Calculated properties

At the AM05 level, the (100) surface of LiBeAs (P4/nmm) (7.5 Å film) shows a VBM depth below vacuum of 4.1 eV.

According to PBE+D3, a (110)-oriented chalcopyrite MgSiAs2 surface (12.6 Å thick film) has a VBM depth below vacuum of 5.2 eV.

At the PBEsol+D3 level, a (110)-oriented tetragonal LiBO2 surface (I-42d, no. 122) (8.9 Å thick film) shows a VBM depth below vacuum of 6.4 eV.

According to PBE, a (010)-oriented monoclinic ordered Ga0.5Al0.5Sb surface (Cm, no. 8) (4.4 Å thick film) has a VBM depth below vacuum of 5.0 eV.

At the r2SCAN level, a neutral Bi-on-Sb antisite in a sheet of Bi4Sb2Te9 (30 atoms per supercell) shows a VBM depth below vacuum of 5.4 eV.

At the LAK level, the (100) surface of NbVO5 (Pmn21) (5.6 Å film) shows a VBM depth below vacuum of 7.7 eV.

According to r2SCAN+D3(BJ)-ATM, the (100) surface of CsCNS (Pnma) (12.3 Å film) has a VBM depth below vacuum of 5.8 eV.

According to PBE+D3(BJ), an ultrathin sheet of 1T-SnSSe (layer count 1) (remark: doubtful) has a VBM depth below vacuum of 6.0 eV.

At the HSE03 level, a sheet of CrCl3 (C2/m) (2 layers) shows a VBM depth below vacuum of 8.2 eV.

According to PBE, a (010)-oriented orthorhombic Au2O3 surface (Fdd2, no. 43) (12.8 Å thick film) has a VBM depth below vacuum of 6.5 eV.

At the PBEsol level, a (11-20)-oriented 9R-ZnS surface (3.8 Å thick film) shows a VBM depth below vacuum of 6.2 eV. In experiments on ZnS (phase not stated), the ionisation energy is 7.5 eV (photothreshold).

According to PBE, a (110)-oriented slab of InN (roughly 8 Å in thickness, outermost In sites occupied by Sc) has a VBM depth below vacuum of 3.6 eV.